Task: estimate the MACE-MPA-0 (machine-learned potential) result for B2 ScCu.
Answer: bulk modulus 79 GPa

Q: What does DFT-r2SCAN give for ScGe2BiO6 (Amm2, orthorhombic)?
A: The formation energy is -1.63 eV per atom.